With DFT-LDA, we obtain for sudovikovite (PtSe₂) (+1% strain along [112̄0], no Poisson relaxation) a DOS within ~0.2 eV of EF of 0.283 states/eV per atom, a ⟨vF⟩ of 4.547 10⁵ m/s, an E_strain of 1.190 meV per atom and a uniaxial tensile stress (negative in compression) of 1.885 GPa.
Calculations on Co₄Fe₂MnPt₂ (P3m1) (+2% biaxial strain parallel to (0001)) with rev-vdW-DF2 yield a DOS within ~0.2 eV of EF of 1.212 states/eV per atom, a spin polarization near the Fermi level of -35.82 % and a largest on-site spin moment of 2.719 μ_B.
Calculations on B2 CoGa (Pm-3m) with r2SCAN-L (remark: doubtful: the average over energy may be far from the value at the Fermi level itself, and can even change the other way) yield a DOS within ~0.2 eV of EF of 0.690 states/eV per atom.
Calculations on CoMn₂O₄S₂ (Cm) with PBEsol+SOC yield a DOS within ~0.2 eV of EF of 0.377 states/eV per atom, a largest on-site spin moment of 2.786 μ_B and a largest orbital moment magnitude on any atom of 0.024 μ_B.
Calculations on MoPdTiZr (P4mm) with DFT-LDA yield a DOS within ~0.2 eV of EF of 0.684 states/eV per atom and a ⟨vF⟩ of 3.418 10⁵ m/s.
Calculations on CuIr₈ (I4/mmm) with DFT (PBEsol) yield a DOS within ~0.2 eV of EF of 1.103 states/eV per atom, a G_VRH of 184.9 GPa, a polycrystalline Young's modulus (Hill) of 471.9 GPa, an elastic constant C11 of 612.0 GPa, an elastic constant C12 of 196.6 GPa and an elastic constant C13 of 244.2 GPa.
With r2SCAN meta-GGA, we obtain for AlB2-type Si₂U (+3% biaxial strain parallel to (101̄0)) a DOS within ~0.2 eV of EF of 1.249 states/eV per atom, a ⟨vF⟩ of 2.246 10⁵ m/s, a spin polarization near the Fermi level of 55.00 %, a largest on-site spin moment of 2.035 μ_B, an E_strain of 20.19 meV per atom and an average of the two in-plane principal stresses (tension taken as positive) of 4.100 GPa.
Calculations on HfTiZr4In4 (P4/m) with HSE06 hybrid DFT yield a DOS within ~0.2 eV of EF of 0.510 states/eV per atom, a spin polarization near the Fermi level of -7.68 % and a largest on-site spin moment of 1.628 μ_B.
Calculations on P₄SSc₅ (I4/mmm) (external pressure of 9 GPa) with DFT (PBEsol) yield a DOS within ~0.2 eV of EF of 0.193 states/eV per atom.
With SCAN, we obtain for AsC₂GaMn₄ (P6̄m2) (external pressure of 4.5 GPa) a DOS within ~0.2 eV of EF of 0.387 states/eV per atom, a spin polarization near the Fermi level of -34.37 % and a largest on-site spin moment of 2.347 μ_B.
Calculations on CaIn₂Rh (Cmcm) with optPBE-vdW yield a DOS within ~0.2 eV of EF of 0.487 states/eV per atom.
Calculations on Nb3CrAl2B2 (P3m1) with HISS yield a DOS within ~0.2 eV of EF of 0.362 states/eV per atom.
With DFT (PBEsol), we obtain for IrAg7 (Fm-3m) a DOS within ~0.2 eV of EF of 0.419 states/eV per atom.
With DFT-LDA, we obtain for Co₂Ga₂Se₅ (P3̄m1) (external pressure of 3 GPa) (remark: doubtful) a DOS within ~0.2 eV of EF of 0.518 states/eV per atom.
Calculations on Al₂Nb₃ (P4/mbm) (external pressure of 10 GPa) with DFT (PBEsol) yield a DOS within ~0.2 eV of EF of 0.381 states/eV per atom.
Calculations on CdGaPt₄Y₂ (P3̄m1) with LDA (VWN) yield a DOS within ~0.2 eV of EF of 0.435 states/eV per atom.
With HSE12s+SOC, we obtain for CaIrGaSn (Cmc21) (at 1 GPa) a DOS within ~0.2 eV of EF of 0.384 states/eV per atom.
With r2SCAN meta-GGA, we obtain for CoFeSi (P6₃/mmc) a DOS within ~0.2 eV of EF of 0.655 states/eV per atom, a spin polarization near the Fermi level of -44.30 % and a largest on-site spin moment of 2.657 μ_B.
With HISS, we obtain for Cu₂La₃Sn₄ (C2/m) (+1% biaxial strain parallel to (100)) a DOS within ~0.2 eV of EF of 0.302 states/eV per atom, an E_strain of 2.679 meV per atom and an average of the two in-plane principal stresses (tension taken as positive) of 1.576 GPa.
With DFT-LDA, we obtain for Sn₂Ta (P6₂22) a DOS within ~0.2 eV of EF of 0.509 states/eV per atom.
With MN15-L, we obtain for Mg₂NbO₃ (P3̄m1) a DOS within ~0.2 eV of EF of 0.158 states/eV per atom.
With vdW-DF3-opt1, we obtain for NbTa₅ (P3̄m1) a DOS within ~0.2 eV of EF of 1.315 states/eV per atom.
With N12, we obtain for Cl₆GaTa₂ (C2/m) a DOS within ~0.2 eV of EF of 0.144 states/eV per atom.
Calculations on CaN₂Ti (I4₁/amd) with DFT (PBEsol) yield a DOS within ~0.2 eV of EF of 0.048 states/eV per atom.
With rev-vdW-DF2, we obtain for CaGe₄LaRu₄ (P4/mmm) a DOS within ~0.2 eV of EF of 0.515 states/eV per atom.
Calculations on Al₂CuNi₃ (P3m1) (+1.2% biaxial strain parallel to (112̄0)) with HISS yield a DOS within ~0.2 eV of EF of 0.361 states/eV per atom, an E_strain of 2.946 meV per atom and an average of the two in-plane principal stresses (tension taken as positive) of 3.129 GPa.
With GFN1-xTB (tight binding), we obtain for Se₃Zr (Cmcm) (external pressure of 2 GPa) a DOS within ~0.2 eV of EF of 0.486 states/eV per atom.
Calculations on Ge₂Nb₂SiTi₃Zr (Amm2) (-1.2% biaxial strain parallel to (010)) with r2SCAN meta-GGA yield a DOS within ~0.2 eV of EF of 0.317 states/eV per atom, an E_strain of 4.813 meV per atom and an average of the two in-plane principal stresses (tension taken as positive) of -3.754 GPa.
With HSE06 hybrid DFT, we obtain for MoNiTi₂ (P4/mmm) a DOS within ~0.2 eV of EF of 0.666 states/eV per atom and a ⟨vF⟩ of 4.017 10⁵ m/s.
Calculations on MnNi₂Pt (P4/mmm) with DFT (PBEsol) yield a DOS within ~0.2 eV of EF of 1.064 states/eV per atom, a ⟨vF⟩ of 2.737 10⁵ m/s, a spin polarization near the Fermi level of 16.87 %, a largest on-site spin moment of 3.276 μ_B, a magnetocrystalline anisotropy energy (MAE, easy axis positive) of 0.603 meV per atom and a Ku of 7.986 MJ/m³.
With GFN1-xTB (tight binding), we obtain for MoSi4C5 (R3m) (+1% biaxial strain in the (0001) plane, other dimensions held) a DOS within ~0.2 eV of EF of 0.161 states/eV per atom.
Calculations on Ni₉Pt (P6̄m2) (magnetic ordering: ferromagnetic) with BEEF-vdW yield a DOS within ~0.2 eV of EF of 2.028 states/eV per atom, a spin polarization near the Fermi level of -83.65 % and a largest on-site spin moment of 0.696 μ_B.